compound	space group	method	remark	result
delta-Er2S3	P21/m	DFT (r2SCAN)	-	electron band mass 0.63 m₀
Ce1 Pt5	P6/mmm, #191	DFT (r2SCAN)	-	imaginary part of the interband dielectric function at 3 eV 14; imaginary part of the interband dielectric function at 5 eV 7.8
Au3 Ca2 Zn1	Cm, #8	DFT (r2SCAN)	-	cell volume per atom 21.7 Å^3/atom
SrCu4AsP2	P4/mmm	DFT (r2SCAN)	-	450 nm reflectance 42 %; 550 nm reflectance 35 %; 633 nm reflectance 33 %; 650 nm reflectance 33 %
Cs1 Sb2 Se4	P-1, #2	r2SCAN+rVV10	-	second-order elastic constant C24 3.8 GPa; second-order elastic constant C25 1.8 GPa; second-order elastic constant C26 -1.7 GPa; second-order elastic constant C34 -8.5 GPa; second-order elastic constant C35 7.1 GPa; second-order elastic constant C36 -0.8 GPa
Mg5 Pd2 Sn4	Pbam, #55	DFT (r2SCAN)	-	resistivity × MFP, worst axis 26.8 ×10⁻¹⁶ Ω m²
Ge1 Pb3 Sn2 Te6	C2/m, #12	r2SCAN+rVV10	-	avg. Bader vol. (Pb) 27.7 Å³; avg. Bader vol. (Sn) 25.3 Å³; avg. Bader vol. (Ge) 21.4 Å³; avg. Bader vol. (Te) 38.2 Å³
Ba3 N8 O6 P6	P-3, #147	DFT (r2SCAN)	-	n(N 2p) per atom summed over filled states 4.4; centroid of the occupied N 2p PDOS (E_VBM = 0) -3.67 eV
C19H19FeN	P21	r2SCAN+rVV10	-	H–C nearest-neighbor distance 1.08 Å; N–C nearest-neighbor distance 1.27 Å; shortest C–C distance 1.39 Å; Fe–C nearest-neighbor distance 2.01 Å
KEuW2O8	C2/c	DFT (r2SCAN)	-	electron effective mass m_n* (density of states) 16 m₀; CB effective density of states at room temperature 1.6e+21 per cm³; energy separation to the next conduction band of the same spin 0.02 eV; hole eff. mass 9.1 m₀; hole density-of-states effective mass 6.9 m₀; effective valence band density of states (300 K) 4.5e+20 per cm³
Ba1 O6 Ru2	Pbam, #55	DFT (r2SCAN)	-	electron effective mass m_n* (density of states) 5.5 m₀; CB effective density of states at room temperature 3.2e+20 per cm³; energy separation to the next conduction band of the same spin 0.00 eV; hole eff. mass 2.1 m₀; hole density-of-states effective mass 3.3 m₀; effective valence band density of states (300 K) 1.5e+20 per cm³
In1 Sc1 Se2	R3m, #160	r2SCAN+rVV10	-	rigidity modulus 25.9 GPa; tensile modulus 65.7 GPa; Poisson ratio 0.27; ρ 5.26 g/cc; bulk modulus under hydrostatic loading 46.7 GPa; universal anisotropic index 0.15
Bi2 Na3 S6 Sc1	C2/m, #12	DFT (r2SCAN)	-	m_h* (2° from a) 0.30 m₀; hole effective mass along the b axis 0.73 m₀; hole mass 2° off the ab-plane normal 2.2 m₀
C36H30Cl4O2P2Ti	P-1, #2	r2SCAN+rVV10	-	principal component of the electric field gradient at the oxygen site 10.2 ×10²¹ V/m²; (V_xx − V_yy)/V_zz at the O site 0.01; abs(C_Q) for O 6.31 MHz; highest pure quadrupole resonance frequency of oxygen 1.89 MHz
Ga2 Sc3 Zn1	P-3m1, #164	DFT (r2SCAN)	-	interband ε_2 averaged over 800–2500 nm 18
ScTi2PtN	I4/mcm	DFT (r2SCAN)	-	Sc 3d PDOS at E_F (states/eV/Sc atom) 0.25; Ti 3d PDOS at E_F (states/eV/Ti atom) 0.49; Pt 5d PDOS at E_F (states/eV/Pt atom) 0.11; N 2p PDOS at E_F (states/eV/N atom) 0.024
Ba1 Mn1 S3 Sr1	Pnma, #62	r2SCAN+rVV10	-	ratio of bulk to shear moduli (K/G) 1.78; P-wave velocity V_P 4.67 km/s; shear wave velocity 2.65 km/s; average sound speed v_avg 2.95 km/s; Debye temperature θ_D 299 K; κ_ph,min 0.64 W m⁻¹ K⁻¹
Fe4 Mg1 Rh5	P4/mmm, #123	DFT (r2SCAN)	metallic, and in good metals electrons carry most of the heat	ratio of bulk to shear moduli (K/G) 1.94; P-wave velocity V_P 5.85 km/s; shear wave velocity 3.23 km/s; average sound speed v_avg 3.60 km/s; Debye temperature θ_D 448 K; κ_ph,min 1.2 W m⁻¹ K⁻¹
Bi1 Cl1 Cr1 O4	C2/m, #12	DFT (r2SCAN)	elastically unstable	second-order elastic constant C46 4.9 GPa
Al3 Fe1 Sr1	Pm-3m, #221	r2SCAN + spin-orbit coupling	-	total spin magnetisation (μ₀M_spin) 0.11 T
BiMgIn2O6	R3	DFT (r2SCAN)	-	E_f -1.77 eV atom⁻¹
B1 Te1 Zr3	Cmcm, #63	DFT (r2SCAN)	-	Zr 4d PDOS at E_F (states/eV/Zr atom) 0.54; B 2p PDOS at E_F (states/eV/B atom) 0.12; Te 5s PDOS at E_F (states/eV/Te atom) 0.008; Te 5p PDOS at E_F (states/eV/Te atom) 0.052
Au1 Fe1 Sb6	C2/m, #12	r2SCAN+rVV10	-	principal component of the electric field gradient at the iron site -1.36 ×10²¹ V/m²; (V_xx − V_yy)/V_zz at the Fe site 0.96
Rb2TlSb	P21/m	r2SCAN+rVV10	-	m_h* (19° from a) 0.61 m₀; hole effective mass along the b axis 1.5 m₀; hole mass 19° off the ab-plane normal 6.7 m₀